CaLa<sub>3</sub>Mg<sub>2</sub> (space group P4/mmm)
functional: DFT-r2SCAN
bulk modulus: 28 GPa

CuRuO<sub>3</sub>F (space group P-1)
functional: DFT-r2SCAN
gap slope with pressure: 6.4 meV/GPa
computed gap slope with log volume: -0.60 eV
computed least direct gap slope with log volume: -1.51 eV
log moment slope with log volume: 0.52
hydrostatic bulk modulus: 94.2 GPa

Ti<sub>3</sub>V<sub>13</sub> (space group Amm2)
functional: DFT-r2SCAN
plasma frequency: 3.82 eV
rms Fermi velocity: 2.65 ×10⁵ m/s
resistivity times mean free path: 9.80 ×10⁻¹⁶ Ω m²
lowest plasma frequency: 3.76 eV
highest plasma frequency: 3.87 eV
resistivity times mean free path along best axis: 9.44 ×10⁻¹⁶ Ω m²

CsTl<sub>2</sub>Mn<sub>3</sub>Cl<sub>9</sub> (space group R-3m)
functional: r2SCAN+U+rVV10
net magnetic moment: 0.00 μB per atom